r²SCAN on HSE06 geometries gives interstitial Ir in monoclinic HfO2 (P21/c) (charge +2, spin 1/2, about Ci symmetry, nucleus: O with 3 Hf at 2.04 to 2.12 Å, 4.99 Å from the atom with the most spin, mean of 2 alike) an e²qQ/h for ¹⁷O of -0.65 MHz and a site spin magnetisation (Voronoi-cell integration) of 0.005 electrons.